First-principles data

PET-MAD-S 1.6+D3(BJ) (machine-learned potential) run on MgBrI (space group No. 156), -0.8% uniaxial strain along [11-20] (remark: without LO-TO splitting) finished: highest phonon wavenumber at q = 0 (without LO–TO splitting) = 283 1/cm